Simulation summary

r2SCAN-D4//ωB97X-D3(BJ) gives the pre-reaction complex for the gas-phase abstraction reaction AlH(CH3)2 + F → Al(CH3)2 + HF (spin multiplicity 2) (remark: not checked against measurements) an enthalpy at 298 K with respect to the infinitely separated reactants of -369.8 kJ/mol. ωB97M-V//ωB97X-D3(BJ) gives an intermediate species in the vapor-phase ligand exchange of HfF4 with In(CH3)3 producing Hf(CH3)F3 and In(CH3)2F (S = 0, new bonds formed and old bonds not yet broken) (remark: not checked against measurements) an enthalpy at 298 K with respect to the infinitely separated reactants of -48.0 kJ/mol. r2SCAN-D4//ωB97X-D3(BJ) gives the reactant adduct in the vapor-phase ligand-exchange step IrCl3 + AlH(CH3)2 → IrHCl2 + Al(CH3)2Cl (spin triplet) (remark: not checked against measurements; strong spin-orbit coupling is left out) an enthalpy at 298 K with respect to the infinitely separated reactants of -170.4 kJ/mol. r2SCAN-D4//ωB97X-D3(BJ) predicts that the reactant complex of the gas-phase abstraction Rh(EtCp)(chd) + CH3 → Rh(cyclo[C(CH2CH2)CHCHCHCH])(chd) + CH4 (doublet; chd: 1,3-cyclohexadiene) (remark: not checked against measurements) has an enthalpy at 298 K with respect to the infinitely separated reactants of -5.4 kJ/mol. r2SCAN-D4//ωB97X-D3(BJ) gives the reactant complex of the gas-phase protolysis Cu(hfac)(vtms) + H2O2 → Cu(vtms)(OOH) + Hhfac (singlet; Hhfac: hexafluoroacetylacetone (enol), hfac: hexafluoroacetylacetonate, vtms: vinyltrimethylsilane, SiC5H12) (remark: not checked against measurements) an enthalpy at 298 K with respect to the infinitely separated reactants of -35.5 kJ/mol. PW6B95-D3(BJ)//ωB97X-D3(BJ) (ωB97X-V for some structures) predicts that the pre-reaction complex for the gas-phase abstraction reaction CoH(PF3)4 + H → Co(PF3)4 + H2 (spin multiplicity 2) (remark: not checked against measurements) has an enthalpy at 298 K with respect to the infinitely separated reactants of -85.1 kJ/mol. PBE0-D3(BJ)//ωB97X-D3(BJ) predicts that the pre-reactive complex in the gas-phase reaction of Ga(CH3)3 with HN(CH3)2 forming Ga(N(CH3)2)(CH3)2 and CH4 (in the singlet electronic state) (remark: not checked against measurements) has an enthalpy at 298 K with respect to the infinitely separated reactants of -86.2 kJ/mol. ωB97M-V//ωB97X-D3(BJ) predicts that the product complex of the gas-phase ligand exchange MgCp2 + AlCl3 → MgCpCl + AlCpCl2 (singlet) (remark: not checked against measurements) has an enthalpy at 298 K with respect to the infinitely separated reactants of -131.5 kJ/mol.